Calculated properties

[r2SCAN meta-GGA] ordered Hf0.125Zr0.875 (103) (Immm, #71): vacuum work function = 3.72 eV
[r2SCAN meta-GGA] Fe5Al2B (I4/mcm), (101) surface: vacuum work function = 4.42 eV
[r2SCAN meta-GGA] YAlGe (010) (Cmcm, #63): vacuum work function = 4.22 eV
[r2SCAN meta-GGA] Ti2V2Ni (110) (I4/mmm, #139), ISPIN = 1: vacuum work function = 4.34 eV
[r2SCAN meta-GGA] Sc2Ni2Zn (013) (Immm, #71), ISPIN = 1: vacuum work function = 3.48 eV
[r2SCAN meta-GGA] LaAg8Al4 (310) (I4/mmm, #139): vacuum work function = 4.16 eV
[r2SCAN meta-GGA] MnFe8 (211) (I4/mmm, #139): vacuum work function = 4.28 eV
[r2SCAN meta-GGA] Rh2ZrSi (201) (Pnma, #62): vacuum work function = 4.04 eV
[GGA-PBEsol] LuCo3Be2 (P6/mmm), (11-21) surface: vacuum work function = 4.22 eV
[r2SCAN meta-GGA] MoCr3 (Cmcm), (112) surface: vacuum work function = 4.15 eV
[r2SCAN meta-GGA] Zr2FeNi6 (13-1) (C2/m, #12): vacuum work function = 3.97 eV
[r2SCAN meta-GGA] CsCl-type RhGa (210): vacuum work function = 4.59 eV
[r2SCAN+rVV10] AgSn2Se3 (112) (Immm, #71): vacuum work function = 4.78 eV
[GGA-PBEsol] Sr3Ni4In4 (110) (I-43m, #217), ISPIN = 1: vacuum work function = 2.60 eV
[r2SCAN meta-GGA] YRu2SiC (001) (Cmcm, #63): vacuum work function = 3.27 eV
[r2SCAN meta-GGA] Hf3Si2 (P4/mbm), (201) surface: vacuum work function = 4.21 eV
[r2SCAN meta-GGA] ScGe2 (131) (Cmcm, #63): vacuum work function = 4.06 eV
[r2SCAN meta-GGA] Mn3Pd7 (20-1) (C2/m, #12): vacuum work function = 4.58 eV
[r2SCAN meta-GGA] FeNiAl5 (010) (Cmcm, #63), ISPIN = 1: vacuum work function = 4.38 eV
[r2SCAN meta-GGA] Fe13Si2 (P-1), (10-1) surface: vacuum work function = 4.14 eV
[r2SCAN+rVV10] SnSe3 (10-1) (P21/m, #11): vacuum work function = 4.20 eV
[r2SCAN meta-GGA] Ti3Ru4Si (01-15) (R-3m, #166): vacuum work function = 3.93 eV
[r2SCAN meta-GGA] Er3TlS (103) (Pnma, #62): vacuum work function = 3.27 eV
[r2SCAN meta-GGA] TiAlGe (Cmcm), (111) surface: vacuum work function = 4.15 eV